With DFT-r2SCAN, we obtain for HgAl4 in P21/m a mean atomic volume of 18.0 Å^3/atom.
Calculations on ZrCl4 in P2_12_12 with r2SCAN+rVV10 yield a bulk modulus of 20 GPa.
Calculations on PbTeI6 in P-31c with DFT-r2SCAN yield a bulk modulus of 8 GPa.
With r2SCAN+rVV10, we obtain for Ba3Cu2Ge2 in Immm a mass per unit volume of 5.60 g/cm³, an E_hull (compound itself excluded from the hull) of 94 meV per atom, an energy of cohesion of 3.70 eV/atom and an electronic density of states at the Fermi level N(EF) of 0.41 per eV per atom.
With DFT-r2SCAN, we obtain for Ir6ZnGa2Al3 in Immm a net magnetization of 0.00 μB per atom.
With DFT-r2SCAN, we obtain for LaRuSnH in Pnma a net magnetization of 0.00 μB per atom.
With DFT-r2SCAN, we obtain for orthorhombic-I HfO2 in Pbca a formation energy per atom of -3.79 eV/atom. As measured, HfO2 (phase not stated) has a formation enthalpy of -271.1 kcal/mol, or -3.919 eV/atom (298 K).
With DFT-r2SCAN, we obtain for Na3Ga3Te2O12 in Ia-3d a formation energy per atom of -1.75 eV/atom.
With an estimate of Ce³⁺'s light (r2SCAN+U ΔSCF and a learned potential's force constants), we obtain for CaLaAlHfO6 in P2_1 an estimated ΔE_Stokes(Ce³⁺) of 0.36 eV and an estimated FWHM of each of the two Ce³⁺ emission bands at room temperature of 243 meV.
Calculations on Ti2CoNi2Ga in P-3m1 with DFT-r2SCAN yield a mean atomic volume of 12.8 Å^3/atom.
With DFT-HSE06, we obtain for K3Y3AgMg3CdAlSe5S7 in P1 a computed E_gap with SO coupling of 2.78 eV.
Calculations on NaGdMg2Mo6O16 in P3m1 with r2SCAN+U yield a mass per unit volume of 5.78 g/cm³ and an E_hull (compound itself excluded from the hull) of 115 meV per atom.
Calculations on ordered CdSe0.75S0.25 in Pmn2_1 with DD-r2SCANH with spin-orbit coupling yield a computed VBM–CBM gap of 2.03 eV.
With DFT-r2SCAN, we obtain for the (112) surface plane of Pt2Ge in I4/mmm a specific surface energy of 1.28 J/m^2.
Calculations on RbAgTe in Pmma with the study of doping limits (r2SCAN, against HSE06's band edges) yield a p-type Fermi-level pinning energy above the valence-band maximum of 0.18 eV, an n-type doping limit below the CBM of 0.55 eV and a lower of the two doping limits, each measured into the gap from its band edge of 0.18 eV.
Calculations on AgC4N3 in Pc (without spin polarization) with r2SCAN+D4 yield a mean atomic volume of 15.0 Å^3/atom.
Calculations on the (001) surface plane of TiTcSi in Pnma with DFT-r2SCAN yield a work function of 4.49 eV.
Calculations on Ag2ScS2Cl in P-3m1 with DFT-r2SCAN yield a net magnetization of 0.00 μB per atom.
With r2SCAN+U, we obtain for Mg8Mo16O31N in P1 a formation energy per atom of -2.18 eV/atom.
Calculations on Sr2TbMoO6 in C2/m with r2SCAN+U (remark: 4f moments left out) yield a largest atom-resolved magnetic moment of 0.52 μ_B, a Js of 0.00 T and an E(lowest non-FM order) − E(FM) of -11 meV per magnetic atom.
Calculations on Ta2W2Co2PbSn in Cmcm with DFT-r2SCAN yield a mean atomic volume of 18.8 Å^3/atom.
Calculations on ScTa12As8S8 in R3m with DFT-r2SCAN yield a mass per unit volume of 9.72 g/cm³, an E_hull (compound itself excluded from the hull) of 9 meV per atom, an energy of cohesion of 6.04 eV/atom and an electronic density of states at the Fermi level N(EF) of 0.14 per eV per atom.
With DFT-HSE06, we obtain for (AsH3)(H2S)7(As4S4)4 in P1 a computed minimum direct band gap of 2.77 eV.
With r2SCAN, harmonic, we obtain for BiMg16Si7O31F in R3m a frequency of the lowest-lying optic mode at the Brillouin-zone centre (r²SCAN, imaginary taken as negative) of 96 1/cm, a highest Γ-point phonon frequency without LO-TO splitting (r2SCAN) of 925 1/cm, a lowest r2SCAN phonon frequency at zone-boundary points q = G/2 (negative if imaginary) of 76 1/cm, a r2SCAN most negative phonon frequency (0 if no imaginary modes) of 0 1/cm, a maximum phonon frequency (r2SCAN) of 968 1/cm and a mean vibrational frequency from the r²SCAN functional of 457 1/cm.